PBEsol predicts that Tl2Se5 [C2/m] has a calculated E_gap of 0.00 eV.
HSE06 predicts that the (11-20) surface plane of Sc2Pd3Sn2 [R3m] (slab thickness = 4.5 Å) has an E_vac − E_F of 3.79 eV.
HSE06 predicts that the (101) surface plane of Zr2N2O [I4/mmm] (slab thickness = 11.3 Å) has an electron affinity (EA) of 2.41 eV.
PBEsol gives a neutral Si-site vacancy in SrAuSi [P3m1] (54-atom supercell, elemental reference states) an E_f of 1.28 eV.
HSE06 gives Au incorporated on the Ni sublattice in RuPt2NiAl4 [I4/mmm] (1 out of 4) a substitution energy E_sub of 0.97 eV.
SevenNet-0 (machine-learned potential) gives Ir incorporated on the Fe sublattice in L12 FePd3 (1 out of 8) a substitution energy E_sub of 1.12 eV.
r2SCAN gives the (10-11) surface plane of MgAg3In3 [R-3] (slab thickness = 12.7 Å) a calculated E_gap of 0.00 eV.
HSE06 predicts that ZnAlAsS [R3m] has a volume of 21.5 A^3/atom.
LDA predicts that the (100) surface plane of ZrMoGe [Pnma] (slab thickness = 7.0 Å) has a calculated E_gap of 0.00 eV.
WC predicts that a neutral Pd-site vacancy in Pd2AuZn6 [P-62m] (27-atom host supercell) has a DOS within ~0.4 eV of E_F of 0.320 states/eV per atom.
HSE06 predicts that Hf incorporated on the Y sublattice in YNiAl5 [P4/mmm] (1 out of 4) has a DOS within ~0.4 eV of E_F of 0.256 states/eV per atom.
vdW-DF2 gives Cd incorporated on the Ag sublattice (site 2 of 2) in Sc3PdAg3O8 [C2/m] (1 out of 6) (remark: doubtful: it includes the strain energy of another functional's geometry) a substitution energy E_sub of -1.00 eV.
r2SCAN gives Ti incorporated on the Y sublattice (site 3 of 3) in ordered Mg0.5Zn1.5Y [P-3m1] (1 out of 12) a substitution energy E_sub of 0.86 eV.
HISS+SOC gives the (010) surface plane of BaPbHgO2Br2 [Cm] (slab thickness = 10.3 Å) a calculated E_gap of 4.08 eV.
PBEsol gives a neutral Fe-on-Pd antisite in NbFe4Pd [F-43m] (24-atom cell) a DOS within ~0.4 eV of E_F of 0.987 states/eV per atom, a spin polarization ratio near the Fermi energy of -16.65 %, a total spin magnetic moment of the cell of 28.05 μ_B and a largest single-site spin moment (m_max) of 2.827 μ_B.
PBEsol gives the neutral P self-interstitial in Y2Ir5P2 [P4/mmm] (36-atom supercell, elemental reference states) an E_f of 3.33 eV.
r2SCAN predicts that a (11-20) thin film of V3PO7 (roughly 8 angstroms thick, using the ordered phase's crystallographic axes) has a magnetic moment per atom of 0.55 μB/atom.
BEEF-vdW gives La2Ir2Cu [Immm] (remark: doubtful: it includes the strain energy of another functional's geometry) a formation energy per atom of -0.59 eV atom⁻¹.
r2SCAN+D3(BJ) gives AgBrCl [Cm] a calculated E_gap of 0.00 eV.
HSE06 gives Mg incorporated on the Ti sublattice (site 2 of 3) in Ti5Cu3 [P4/mmm] (1 out of 20) a substitution energy E_sub of 1.14 eV.
PBEsol gives In5GaSb6 [Cm] a calculated E_LUMO − E_HOMO of 0.000 eV.
HSEsol gives the (100) surface plane of Rh3Cu7 [C2/m] (slab thickness = 12.9 Å) (remark: doubtful: it includes the strain energy of another functional's geometry) a surface energy σ of 2.31 J/m2.
PBEsol predicts that Mn substituting for Ru in LiLa2RuO6 [C2/m] (1 in 4) (remark: not the ground state) has a substitution energy E_sub of -2.18 eV.
TM predicts that the (110) surface plane of Ti5CN4 [I4/mmm] (slab thickness = 6.3 Å) has an E_vac − E_F of 3.02 eV.